{"formula": "interface-adjacent O vacancy for o-HfO₂(100) on a-Al₂O₃", "case": "5.9 Å into orthorhombic HfO₂ from interface 1, site bonded to 3 Hf", "xc": "r2SCAN meta-GGA", "remark": "one site in one model; a metastable level in HSE06; the same calculation in HSE06 missed its lab check", "transition level above valence band of orthorhombic HfO2 (+1/0) [eV]": 3.40, "transition level above valence band of orthorhombic HfO2 (0/-1) [eV]": 4.45, "transition level above valence band of orthorhombic HfO2 (-1/-2) [eV]": 4.33}
{"formula": "complex of one oxygen vacancy and 2 fluorine atoms near the interface of orthorhombic-phase HfO₂(100) on amorphous SiO₂", "case": "in o-HfO₂, 0.7 Å away from interface 1", "xc": "TASK", "remark": "one site in one model; includes a wider rearrangement of the stack; involves a charge at which the stack's own anions bond to each other; the same calculation in HSE06 missed its lab check", "transition level above valence band of orthorhombic HfO2 (+2/+1) [eV]": 0.24}